formula, symmetry, experimental value, theory, ΔH_f [eV atom⁻¹]
monoclinic VO, C2/m, VO (Fm-3m): formation enthalpy -100 kcal/mol (298 K), r²SCAN+U, -2.09